{"formula": "a-HfO2 with OH coverage of 6.7 nm⁻²", "case": "surface Hf atom (bonded to 6 O, and to F of the adsorbate; 3.1 Å below the adsorbate-free surface's top heavy atom) beside intact adsorbed XeF2, coverage 0.84 per nm²", "xc": "PBEsol ΔSCF on r2SCAN+rVV10 geometries", "remark": "its lab check passed, but had no case like this; one small patch, and a learned potential made the glass; at best metastable, as a reacted form is lower; less sure for a transition metal in a compound", "hafnium 4f7/2 core-electron binding energy shift (ΔCEBE) from the same level in the substrate [eV]": 0.40}